Experiment gives NbO2 (tetragonal, I41/a) a density of 5.9 g/cm³ (theoretical density). With r²SCAN, we obtain for NbO2 [Pbca] a theoretical density of 6.418 g/cm3, an average nearest-neighbour interatomic distance of 2.055 Å, an a-axis lattice constant of 4.984 Å, a unit-cell edge length b of 5.289 Å, a c of 9.808 Å and a min. NN distance for Nb of 2.028 Å.
Calculations on CdSbTe2Cl [No. 12] with r²SCAN yield a hole effective mass (harmonic mean over directions) of 0.633 m₀, a Voigt–Reuss–Hill shear modulus of 12.52 GPa, a VRH-averaged elastic modulus E of 32.08 GPa, a VRH Poisson's ratio of 0.282 and a polycrystalline longitudinal sound velocity of 2.750 km s⁻¹.